Calculated properties

DFT (PBEsol) predicts that a (111) film of SrBi3 (about 12 Å thick) (remark: doubtful) has an average DOS within approximately ±0.2 eV of the Fermi level of 0.673 states/eV per atom.